Task: estimate the r2SCAN meta-GGA result for Ca on Hf's site next to Sn on Hf's site in monoclinic HfO2 [P21/c] (charge -2) (remark: such values missed their lab check, which had only other elements).
Answer: initial-state chemical shift of the hafnium 4f binding energy for one atom 2.8 Å from the centre of the defect, referenced to the perfect lattice -0.70 eV and initial-state chemical shift of the hafnium 4f binding energy for one atom 3.1 Å from the centre of the defect, referenced to the perfect lattice -0.42 eV